We ran GGA-PBE on TbMg2 (P6/mmm) and found that its shear modulus is 23 GPa and its Young's modulus is 57 GPa. We ran r2SCAN+rVV10 on NaBaAu3Sb2 (R-3m) and found that its shear modulus is 14 GPa and its Young's modulus is 37 GPa. We ran r²SCAN on TiWP2 (P63/mmc) and found that its shear modulus is 120.4 GPa and its Young's modulus is 298 GPa. When Ag2HgSnS4 (I-4) is calculated with r2SCAN+rVV10, the shear modulus is 11 GPa and the Young's modulus is 32 GPa.